DFT results

Sr3LaFe4C4 [I4mm]
functional: HSE06 hybrid DFT
volume: 17.8 Å³ per atom

BaSrGa2Si2 [P4mm, no. 99]
functional: HSE06 hybrid DFT
volume: 26.5 Å³ per atom

Ba2Sr2P2O [I4/mmm, no. 139]
functional: AM05
volume: 27.9 Å³ per atom

Bi2O2BrI [P4mm, no. 99]
functional: r2SCAN+D3(BJ)
volume: 22.8 Å³ per atom

AlCo2Ga [Fm-3m, no. 225]
functional: SOGGA
volume: 11.3 Å³ per atom

AgGaTe2O8 [C2/m]
functional: revTPSS
volume: 14.8 Å³ per atom

Na2SrSnTe4 [I-42m, no. 121]
functional: HSE06 hybrid DFT
volume: 32.5 Å³ per atom

TaZnGaAl [I-4m2, no. 119]
functional: HISS
volume: 15.4 Å³ per atom